DFT results

When an H atom (neighbours Zn at 1.76 Å (which has 3 O), In at 1.91 Å (4 O); nearest O at 2.64 and 2.75 Å) at an O vacancy holding two H (charge +2; as one H on metal and a hydroxyl; the missing O was bonded to 1 In, 1 Ga and 1 Zn; nearest metals Zn at 1.9 Å, In at 2.1 Å, Ga at 2.7 Å, Zn at 3.4 Å and Zn at 3.4 Å) in amorphous InGaZnO4 of low density (5.53 g/cm³) is calculated with HSE06 on r²SCAN geometries (remark: such values missed their lab check, which had only other elements; a learned potential made the glass), the NQCC C_Q for ²H is 0.054 MHz and the EFG asymmetry parameter η is 0.30.
When an H atom (of a hydroxyl; nearest O at 0.966 and 2.40 Å; its O has Ga at 1.89 Å (which has 4 O), In at 2.22 Å (6 O)) at interstitial H (charge +1; as a hydroxyl; nearest metals Ga at 2.5 Å, In at 2.7 Å, In at 3.0 Å, In at 3.3 Å and Zn at 3.5 Å) in amorphous In-Ga-Zn-O (In:Ga:Zn = 2:1:1) is calculated with HSE06 on r²SCAN geometries (remark: such values missed their lab check, which had only other elements; a learned potential made the glass), the NQCC C_Q for ²H is 0.300 MHz and the EFG asymmetry parameter η is 0.04.
When an H atom (neighbours Ga at 1.74 Å (which has 4 O), Ga at 1.77 Å (4 O); nearest O at 2.49 and 2.52 Å) at an O vacancy holding one H (charge +1; as H on metal; the missing O was bonded to 3 Ga; nearest metals Ga at 1.8 Å, Ga at 1.9 Å, Ga at 2.4 Å, Ga at 3.3 Å and Ga at 3.6 Å) in Ga2O3 in the amorphous state is calculated with LAK on r²SCAN geometries (remark: such values missed their lab check, which had only other elements; a learned potential made the glass), the NQCC C_Q for ²H is 0.079 MHz and the EFG asymmetry parameter η is 0.02.
When an H atom (neighbours Zn at 1.64 Å (which has 3 O), Zn at 1.85 Å (4 O); nearest O at 2.53 and 2.61 Å) at interstitial H (charge -1; as H on metal; nearest metals Zn at 1.6 Å, Zn at 1.9 Å, Zn at 2.6 Å, Ga at 2.8 Å and Zn at 3.2 Å) in amorphous In-Ga-Zn-O (In:Ga:Zn = 1:1:2) is calculated with HSE06 on r²SCAN geometries (remark: such values missed their lab check, which had only other elements; a learned potential made the glass; usually not the lowest form at this charge), the NQCC C_Q for ²H is 0.045 MHz and the EFG asymmetry parameter η is 0.72.
When an H atom (neighbours In at 1.82 Å (which has 5 O), In at 2.06 Å (5 O); nearest O at 2.54 and 2.63 Å) at interstitial H (charge -1; as H on metal; nearest metals In at 1.8 Å, In at 2.1 Å, Ga at 3.3 Å, Zn at 3.4 Å and In at 3.6 Å) in amorphous In-Ga-Zn-O (In:Ga:Zn = 2:2:1) is calculated with r²SCAN (remark: such values missed their lab check, which had only other elements; a learned potential made the glass; usually not the lowest form at this charge), the NQCC C_Q for ²H is 0.047 MHz and the EFG asymmetry parameter η is 0.48.
When an H atom (of a hydroxyl; nearest O at 0.987 and 1.75 Å; its O has Zn at 2.01 Å (which has 4 O), Ga at 2.04 Å (5 O), Zn at 2.23 Å (5 O)) at interstitial H (charge +1; as a hydroxyl; nearest metals In at 2.5 Å, Zn at 2.5 Å, Zn at 2.5 Å, Ga at 2.7 Å and Ga at 3.0 Å) in amorphous In-Ga-Zn-O (In:Ga:Zn = 3:1:2) is calculated with LAK on r²SCAN geometries (remark: such values missed their lab check, which had only other elements; a learned potential made the glass), the NQCC C_Q for ²H is 0.223 MHz and the EFG asymmetry parameter η is 0.10.